First-principles data

Ba₂GeO₆Ti in Fm3̄m, #225 by r2SCAN meta-GGA (remark: doubtful) => orientationally averaged effective hole mass (harmonic average) 1.133 m_0
Ag₂CdTe₄Zr in I4̄2m, #121 by r2SCAN meta-GGA => orientationally averaged effective hole mass (harmonic average) 0.781 m_0
Br₄Cl₂InRbSn in C2, #5 by HISS => orientationally averaged effective hole mass (harmonic average) 4.364 m_0, maximum phonon frequency at Γ (simulation cell) 236.5 cm⁻¹
Cl₆PoRb₂ in I4/m, #87 by DFT (PBEsol) (remark: doubtful) => orientationally averaged effective hole mass (harmonic average) 2.277 m_0
HgPb₃S₅Sn in R3m, #160 by SCAN => orientationally averaged effective hole mass (harmonic average) 0.351 m_0
CsRhS₂ in R3̄m, #166 by BLYP => orientationally averaged effective hole mass (harmonic average) 1.058 m_0
As₂B₅P₂Sb in R3m, #160 by r2SCAN meta-GGA => orientationally averaged effective hole mass (harmonic average) 0.301 m_0
Ga₂O₇Si₂ in Fd3̄m, #227 by OFR2 => orientationally averaged effective hole mass (harmonic average) 1.492 m_0